Fe1 Mo2 Ni2 [C2/m]
functional: DFT (PBE)
remark: not the ground state
average distance between Fe and its 8 nearest neighbours: 2.557 Å
average distance between Mo and its 8 nearest neighbours: 2.611 Å